| Compound | Space group | Case | Theory | Remark | Result |
|---|---|---|---|---|---|
| α-Al$_2$O$_3$ | R$\bar{3}$c, rhombohedral | Nb dopant on an Al site ($\mathrm{Nb_{Al}}$), N↑ − N↓ equivalent to 1 μB at q = +1 and 2 μB at q = 0 | DD-r2SCAN | - | mass-weighted displacement ΔQ between the charge states (+1/0) 1.19 amu^½ Å; largest displacement of an atom between the charge states (+1/0) 0.11 Å |
| substitutional Co on Sc sites at the Σ5 (310)[001] STGB in L1₂ Al$_3$Sc | - | solute coverage 1.89 atoms/nm² | LAK + Landauer transport | the same calculation in r2SCAN missed its lab check on pure metals' clean boundaries; may not be converged | specific resistance added to the clean boundary's 0.34 fΩ m²; specific resistance 2.15 fΩ m²; mean electron reflection probability 55.4 %; Landauer conductance per area 0.2572 ×10¹⁵ S/m² |
| clean TiN(100) surface | - | one impact of a neutral 50 eV Ar atom, incident at 30° from the normal, on a line that passes 0.06 Å from N at the top and 1.98 Å from Ti 0.2 Å below the top, slab at 0 K | r2SCAN+rVV10 on r2SCAN geometries | not checked against measurements; one trajectory, not a mean | lasting energy change (of the relaxed slab and whatever left it, at rest, over the untouched slab and the free projectile) 4.81 eV |
| PF$_3$⁻ formation from AuCl(PF$_3$) by gas-phase DEA with loss of neutral AuCl | - | - | CCSD(T)//ωB97X-D3(BJ) | not checked against measurements | thermochemical threshold energy at 0 K 2.81 eV |